We ran ωB97M-V//ωB97X-D3(BJ) on the reactant complex of the gas-phase ligand exchange MoHCl3 + AlH3 → MoH2Cl2 + AlH2Cl (triplet) (remark: not checked against measurements) and found that its enthalpy at 298 K relative to the separated reactants is -86.4 kJ/mol.

We ran transition-state theory with Eckart tunneling on PW6B95-D3(BJ)//ωB97X-D3(BJ) on the gas-phase ligand exchange via proton transfer IrCl3 + (CH3)3CNH2 → Ir((CH3)3CNH)Cl2 + HCl (remark: the same calculation in ωB97M-V missed its lab check on rates; needs a change of spin, so may be far slower; overstated, as the saddle lies below the reactants; the pair may be trapped as a complex; strong spin-orbit coupling is left out) and found that its log10 of the rate constant in cm³ molecule⁻¹ s⁻¹ (100 °C, triplet path, high-pressure limit) is -14.1, its log10 of the rate constant in cm³ molecule⁻¹ s⁻¹ (200 °C, triplet path, high-pressure limit) is -14.3, its log10 of the rate constant in cm³ molecule⁻¹ s⁻¹ (300 °C, triplet path, high-pressure limit) is -14.4 and its log10 of the rate constant in cm³ molecule⁻¹ s⁻¹ (400 °C, triplet path, high-pressure limit) is -14.5.

We ran ωB97M-V//r2SCAN+rVV10 on NO/m-HfO2(-111), hydroxylated (terminal OH: 2.3 nm⁻², bridging OH: 2.3 nm⁻², H2O: 2.3 nm⁻²) (not dissociated, surface concentration 0.76E14 cm-2) (remark: not checked against measurements) and found that its adsorption energy (negative if bound) is -0.37 eV.

When an added Si atom (bonded to 4 O at 1.60 to 1.70 Å; 3.5 Å into the orthorhombic Hf0.5Zr0.5O2 from the electrode's outer plane that the polarization points towards) at Si on Zr's site (3.5 Å into the orthorhombic Hf0.5Zr0.5O2 from the electrode's outer plane that the polarization points towards) in a stack of orthorhombic Hf0.5Zr0.5O2 between W(001) electrodes with 6.0 more O per nm² is calculated with PBEsol ΔSCF on r2SCAN geometries (remark: atoms' shifts narrowly missed their lab check; one small model of the interface; the stack has a lower, rebuilt form; atoms move off their sites; the oxide's binding energies are probably too high), the core-level Si 2p binding energy (from the Fermi level, calibrated to one measured line) is 103.07 eV.

When the aqueous cleavage of the Si-N bond of Si(NHSiH3)2(NH2)-NHSiH3 (a cluster model of silicon nitride) by two HF (3 further explicit waters, etchant at 1 mol/L, its parts already together, associative path) is calculated with LC-ωPBE-D3(BJ)/SMD//B3LYP-D4 (remark: this method missed its lab check), the Gibbs energy of the reactant complex relative to the separated reactants (25 °C) is -18.5 kJ/mol, the Gibbs energy of the first transition state relative to the separated reactants (Si-F forms and H transfer, 25 °C) is 20.9 kJ/mol, the Gibbs energy of the first intermediate relative to the separated reactants (adduct, 25 °C) is -40.4 kJ/mol, the Gibbs energy of the second transition state relative to the separated reactants (2 H transfers, 25 °C) is -28.5 kJ/mol, the Gibbs energy of the second intermediate relative to the separated reactants (adduct, 25 °C) is -47.2 kJ/mol and the Gibbs energy of the third transition state relative to the separated reactants (Si-N breaks, 25 °C) is -9.0 kJ/mol.

When a Ga atom (bonded to 4 O; 3.96 Å from the defect) at an O vacancy holding one H (charge +1; as H on metal; the missing O was bonded to 1 In and 2 Zn; nearest metals Zn at 1.9 Å, Zn at 2.0 Å, In at 2.1 Å, In at 3.3 Å and Ga at 3.4 Å) in In-Ga-Zn oxide (amorphous, 3:1:2 metal atomic ratio) is calculated with LAK on r2SCAN geometries (remark: such values missed their lab check; a learned potential made the glass), the quadrupole coupling C_Q of ⁷¹Ga is 15.4 MHz.

We ran ωB97M-V//r2SCAN+rVV10 on the reaction H2O(g) → OH* + H* (dissociative adsorption; OH goes to the Al atom and H to the Sb atom) at two bonded surface atoms (bare Al and bare Sb) on clean AlSb(110) (1.61 nm² cell) (remark: r2SCAN+rVV10 missed its lab check on barriers) and found that its activation barrier (from the adsorbed state) is 1.33 eV, its transition-state energy (relative to the separated reactants) is 0.10 eV and its reverse barrier is 1.04 eV.

When a polar o-phase (Pca21) Hf0.5Zr0.5O2 (111) layer between two grounded Pt (111) contacts (6 cation planes thick, ordered alloy, fcc Pt strained to fit the film, abrupt single-domain model, polarization counted from cubic fluorite, with W in place of all the outermost cations and 1 O added for each outermost cation at its top interface) is calculated with PBEsol with a finer k-mesh on r2SCAN+rVV10 geometries (remark: not checked against measurements; an electrode reconstructed), the energy difference between the polarities (polarized up minus down) is 0.03 J/m².

We ran TASK on r2SCAN geometries on heavily W-doped α-Ga2O3 (R-3c), [W] = 6.5×10²⁰ cm⁻³ (1.56% of Ga sites) (neutral dopants in a periodic supercell, undoped r2SCAN lattice parameters, without SOC) (remark: not checked against measurements; one dopant per cell can't show mixed charge states) and found that its number of free carriers per dopant in the host's bands is 0.00.

When a 3-atom Co cluster on α-cristobalite SiO2(101) with 4.9 NH2 per nm² (lowest form found, unreacted with the surface) is calculated with rev-vdW-DF2 (remark: the same calculation in r2SCAN+rVV10 missed its lab check; may include a change of the surface itself; rests on an intact structure that is metastable against reacting with the surface; the surface is metastable, as it has a lower form; the flat form isn't level), the energy to detach one atom as an isolated adatom is 1.22 eV.

When an O atom (bonded to 2 In and 2 Zn; 3.63 Å from the defect) at interstitial H (charge +1; as a hydroxyl; nearest metals Ga at 2.3 Å, In at 2.5 Å, Ga at 2.8 Å, In at 2.9 Å and Zn at 3.0 Å) in In-Ga-Zn oxide (amorphous, 5:1:3 metal atomic ratio) is calculated with r2SCAN meta-GGA (remark: such values missed their lab check; a learned potential made the glass; includes a lasting rearrangement of the glass), the quadrupole coupling C_Q of ¹⁷O is 2.83 MHz and the field-gradient asymmetry η is 0.78.

We ran r2SCAN+rVV10 on the reaction Al(OiPr)3* → Al vacancy + Al(OiPr)3(g) at a top Al atom (originally bonded to 3 O and 3 F) on F-terminated α-Al2O3(0001) (15.3 F/nm²) (periodic surface cell, 1.37 nm² in area) (remark: not checked against measurements; a state may be metastable) and found that its desorption energy of the etch product is 3.56 eV.

We ran HSE06 on r2SCAN geometries on the recoil ejection of O from the surface of clean (110) face of rutile SnO2 (PKA: outermost O, 2 O-Sn bonds to the surface, polar angle 25° from the outward normal, random unblocked azimuth, 1.29 nm² cell, 0 K) (remark: not checked against measurements; not converged with the k-mesh) and found that its frozen-atom removal energy (to take neutral O far away with every atom frozen) is 5.29 eV.

We ran rev-vdW-DF2 on the band of the antisymmetric N-H stretch of weakly hydrogen-bonded NH2 bonded to Si (4 modes per cell) at the reacting site before the step N-H* + HfCl4 → N-HfCl3* + HCl on (0001)-oriented β-Si3N4 with 6.0 NH2 and 6.0 NH surface species per nm² (computational cell 1.5 nm² in area) and found that its mean length of the stretching bonds is 1.021 Å.

We ran r2SCAN-D4//ωB97X-D3(BJ) on the gas-phase ion-pair formation e⁻ + Si(NMe2)3(OEt) → Si(NMe2)2(OEt)⁻ + NMe2⁺ (rearranged) + e⁻ (remark: not checked against measurements) and found that its thermochemical threshold energy at 0 K is 8.88 eV.

When an N vacancy (charge 0; spin moment 1 μB; 1.6 Å into the amorphous Si4O5N2 from the interface; nearest its centre are Si at 1.4 Å, Si at 1.6 Å and O at 2.2 Å) in a stack of Si4O5N2 on Si(001) is calculated with PBEsol on HSE06 geometries (remark: atoms' shifts narrowly missed their lab check; one small model of the interface; the carrier is trapped on other atoms nearby), the initial-state Si 2p binding-energy shift caused by the defect (one atom 1.4 Å from the defect's centre) is 0.01 eV, the initial-state Si 2p binding-energy shift caused by the defect (one atom 1.6 Å from the defect's centre) is 0.07 eV, the initial-state O 1s binding-energy shift caused by the defect (one atom 2.2 Å from the defect's centre) is 0.09 eV, the initial-state O 1s binding-energy shift caused by the defect (one atom 2.6 Å from the defect's centre) is 0.07 eV, the initial-state O 1s binding-energy shift caused by the defect (one atom 2.8 Å from the defect's centre) is -0.07 eV and the initial-state Si 2p binding-energy shift caused by the defect (one atom 2.9 Å from the defect's centre) is 0.24 eV.

When the reaction NiCp(NO)(g) + 1/2 (CH3)3CNH2(g) → Ni(s) + 9/4 C2H4(g) + 3/2 HCN(g) + CO(g) is calculated with optB88-vdW//rev-vdW-DF2 (remark: this method missed its lab check, putting depositions too far uphill), the electronic reaction energy is 2.06 eV, the reaction free energy with each gas at 1 bar (200 °C) is -0.82 eV, the reaction free energy with each gas at 1 bar (300 °C) is -1.35 eV and the reaction free energy with each gas at 1 bar (400 °C) is -1.89 eV.

We ran r2SCAN with half a core hole on an O atom (neighbours Ga at 1.95 Å (which has 6 O), Ga at 1.96 Å (5 O), In at 2.14 Å (6 O), Ga at 2.27 Å (5 O)) in amorphous indium-gallium oxide (2:1 In:Ga) (defect-free quenched configuration #2, spectral broadening 1 eV, measured ZnO peak used as the energy calibration standard) (remark: such values missed their lab check; a learned potential made the glass) and found that its onset of the O K-edge absorption (where the cross-section reaches 0.25 Mb) is 531.84 eV, its centroid of the O K-edge absorption (over 528 to 548 eV) is 539.23 eV, its peak energy of the O K-edge absorption (1st of 3 peaks) is 533.1 eV, its peak energy of the O K-edge absorption (2nd of 3 peaks) is 534.9 eV and its peak energy of the O K-edge absorption (3rd of 3 peaks) is 540.7 eV.

When gaseous Mg(OH)(Me-amd) (name: (N,N'-dimethylacetamidinato)(hydroxo)magnesium) is calculated with ωB97M-V//ωB97X-D3(BJ), the change in the cation's energy on relaxing from the neutral's geometry is -0.21 eV.

When the etch step (*Ge)2(*SiCl)GeCl → the surface without it + GeCl2(g) (GeCl2 leaving, with its neighbour's Cl) on Si0.5Ge0.5(100)-2×1 capped with one Cl per dimer atom (one Ge whose initial neighbour distances are Cl 2.16, Ge 2.44, Ge 2.45, Si 2.47 Å, in a 1.22 nm² cell) is calculated with rev-vdW-DF2//r2SCAN+rVV10 (remark: r2SCAN+rVV10 missed its lab check on desorption; for the first to leave a perfect terrace; one random arrangement of the alloy), the reaction energy (to the separated products) is 3.80 eV.

When a Si dangling bond (backed by three Si) (charge -1; 0.3 Å into the Si from the interface; nearest its centre are Si at 0.0 Å, Si at 2.4 Å and Si at 2.4 Å) in a stack of (001)Si/HfO2 structure is calculated with PBEsol on HSE06 geometries (remark: atoms' shifts narrowly missed their lab check; one small model of the interface), the initial-state Si 2p binding-energy shift caused by the defect (mean over 2 atoms 3.8 Å from the defect's centre) is -0.20 eV, the initial-state O 1s binding-energy shift caused by the defect (mean over 2 atoms 3.9 Å from the defect's centre, the lower in value of 2 sorts there) is -0.14 eV, the initial-state O 1s binding-energy shift caused by the defect (one atom 3.9 Å from the defect's centre, the higher in value of 2 sorts there) is -0.08 eV, the initial-state Si 2p binding-energy shift caused by the defect (one atom 3.9 Å from the defect's centre) is -0.22 eV, the initial-state O 1s binding-energy shift caused by the defect (one atom 4.0 Å from the defect's centre) is -0.03 eV and the initial-state Si 2p binding-energy shift caused by the defect (one atom 4.0 Å from the defect's centre) is -0.20 eV.

When I atom transfer from adsorbed SiBrI3 to the Si-terminated Mo5Si3(110) surface, leaving SiBrI2* is calculated with harmonic transition-state theory on r2SCAN+rVV10//rev-vdW-DF2 (remark: the same calculation in rev-vdW-DF2 missed its lab check on barriers; the barrier may be too low, as DFT didn't follow the whole path), the log10 of the forward rate constant in s⁻¹ (200 °C) is 8.5, the log10 of the forward rate constant in s⁻¹ (300 °C) is 9.3, the log10 of the forward rate constant in s⁻¹ (400 °C) is 9.8, the log10 of the backward rate constant in s⁻¹ (300 °C, per site at unit coverages) is 4.8 and the log10 of the reaction probability per collision from the gas (300 °C) is 0.0.

When cleavage along the (001) plane of Mo2C (Pbcn) (ζ-Fe2N type, a < c < b, cut through an atomic plane with its atoms shared between the two faces, both faces C-terminated) is calculated with r2SCAN meta-GGA (remark: this cut was chosen for its relaxed work, and a flat one may break fewer bonds), the density of broken bonds is 21.0 per nm².

When an Rh atom inserted into amorphous In2O3 (average of the lowest-energy sites of the cells) is calculated with PBEsol on r2SCAN geometries (remark: not checked against measurements; a learned potential made the glass; charge or spin leaves the guest in some cells; this method may prefer other sites; a charge between them is left out, as it didn't stay on the guest; inside a band), the transition level above valence band (+3/-1) is 1.10 eV.

We ran rev-vdW-DF2//r2SCAN+rVV10 on the reaction O-H* + TiI4 → O-TiI3* + HI (first ligand exchange) on anatase TiO2(001) surface hydroxylated with 4.7 singly coordinated (terminal) OH per nm² (slab model with a 1.28 nm² lateral cell) (remark: not checked against measurements; other bonds change too) and found that its adsorption energy before reaction (negative if bound) is -0.73 eV.

We ran ωB97M-V//ωB97X-D3(BJ) on the gas-phase silylation reaction Pt(CH3)2(CO)2 + Si2H6 → Pt(SiH3)(CH3)(CO)2 + SiH3CH3 (remark: not checked against measurements) and found that its reaction enthalpy at 298 K is -93.1 kJ/mol, its Gibbs energy of reaction at 100 °C and 1 bar is -91.4 kJ/mol, its Gibbs energy of reaction at 200 °C and 1 bar is -90.8 kJ/mol, its Gibbs energy of reaction at 300 °C and 1 bar is -90.1 kJ/mol and its Gibbs energy of reaction at 400 °C and 1 bar is -89.3 kJ/mol.

We ran GGA-PBEsol on Sc substituting for Al at the coincidence interface of Al3Sc(111) with N-terminated wurtzite AlN(000-1) (antisite coverage of 1 per 1.16 nm², lattice matching 4:13 (surface cells), θ = 13.9°, ε(AlN) = 3.2%, 3.2%) (remark: the same calculation in r2SCAN missed its lab check; an idealized interface, with no sites tried inside the AlN; the conductor would break within itself first; the fracture surfaces are metastable; includes a transfer of charge that parted faces wouldn't have) and found that its Rice-Wang change in the work of separation per antisite atom (negative if embrittling) (antisite atom on the AlN fracture surface) is -4.57 eV.

When a shorted capacitor of wurtzite Al0.67Sc0.33N (0001) between Mo(110) electrodes (8 cation planes thick, ordered alloy with zigzag chains of the rarer cation, bcc Mo strained to fit the film, single domain, with Ti in place of the metal of the electrode's first plane at its top interface, polarized away from the top interface) is calculated with RPBE on r2SCAN+rVV10 geometries (remark: the same calculation in HSE06 missed its lab check), the electron barrier (interface that the polarization points away from) is 0.43 eV, the electron barrier (interface that the polarization points toward) is 1.32 eV, the hole barrier (interface that the polarization points away from) is 2.60 eV and the hole barrier (interface that the polarization points toward) is 1.71 eV.

When Au at the Σ3 (110) twist grain boundary in bcc Mo (substituting on the most open Mo site, one solute atom per 0.84 nm²) is calculated with r2SCAN meta-GGA (remark: this method missed its lab check), the segregation energy from a substitutional site in bulk Mo (negative if bound) is -0.34 eV.

When the reaction GeH4(g) → GeH3* + H* (dissociative adsorption; GeH3 goes to the In rest atom and H to the In adatom) at an adatom and the nearest rest atom (bare In and bare In) on clean InN(0001)-2×2 with In adatoms (1.30 nm² cell) is calculated with HSE06-D3(BJ)//r2SCAN+rVV10 (remark: r2SCAN+rVV10 missed its lab check on barriers; the path was followed in a higher electronic state), the transition-state energy (relative to the separated reactants) is 0.10 eV.

When Mo diffusion along the (11-22)[1-100] symmetric tilt grain boundary in hcp Ru is calculated with RPBE (remark: the same calculation in r2SCAN missed its lab check), the activation energy including any defect formation (along [1-100]) is 4.01 eV, the activation energy including any defect formation (along [11-2-3]) is 3.35 eV, the activation energy in the easiest direction minus the bulk's is -1.54 eV and the activation energy in the easiest direction minus the bulk's, plus the segregation energy is -1.68 eV.

When NH/Ir(100) (slab area 1.19 × 10⁻¹⁴ cm² per cell) is calculated with rev-vdW-DF2 (remark: the surface itself rearranges; lies above a mixture of thinner and denser layers in rev-vdW-DF2), the work function (9.2 per nm²) is 2.99 eV and the mean Bader charge per adsorbate (9.2 per nm²) is -0.58 e.